Calculated properties

[AFQMC] SrCaO4 [C2]: atomization energy per atom = 4.533 eV per atom
[AFQMC] InNaSe2 [No. 164]: atomization energy per atom = 3.220 eV per atom
[AFQMC] AlCsH6LiRb [No. 156]: atomization energy per atom = 2.460 eV per atom
[AFQMC] AgAlS2 (silver aluminum sulfide) [No. 166]: atomization energy per atom = 4.012 eV per atom
[AFQMC] As2Mg2Zn [No. 156]: atomization energy per atom = 2.679 eV per atom
[AFQMC] ClF2Li [No. 166]: atomization energy per atom = 2.874 eV per atom
[AFQMC] alpha-calcium fluoride: atomization energy per atom = 5.455 eV per atom; vs experimental value: cohesive energy = 1548 kJ/mol (298 K, enthalpy of atomization at 25 C)
[AFQMC] SbSBr [C2/m]: atomization energy per atom = 2.912 eV per atom